formula, space group, functional, result
trigonal TaSiC2, "P3m1, trigonal", PET-OMat-S (machine-learned potential), formation energy per atom 0.04 eV per atom
trigonal NaLi2LaBi2, "P-3m1, trigonal", DFT-r2SCAN, computed energy band gap 0.52 eV
LaZrC2, R-3m, DFT-r2SCAN, formation energy per atom -0.32 eV per atom
tetragonal W7Ni, "I4/mmm, tetragonal", DFT-r2SCAN, average volume per atom 15.4 A^3/atom